At the r²SCAN+rVV10 level, the reaction C2H5S2* + H* → ethanedithiol at a full inhibitor layer of 1,2-ethanedithiol (bound by ethanedithiol + OH* → C2H5S2* + H2O; 3.3 per nm²) on amorphous HfO2 with 6.7 OH/nm² (A = 1.19 nm² per cell) (remark: one patch of a glass that a learned potential made) shows a H-S distance at the transition state (a bond that the reaction forms) of 1.56 Å, a O-H distance at the transition state (a bond that the reaction breaks) of 1.38 Å, a S-Hf distance at the transition state (a bond that the reaction breaks, shorter of two) of 2.99 Å, a S-Hf distance at the transition state (a bond that the reaction breaks, longer of two) of 3.02 Å, a lower bound on the transition state's imaginary frequency of 798 cm-1 and a zero-point correction to the activation barrier of -0.16 eV.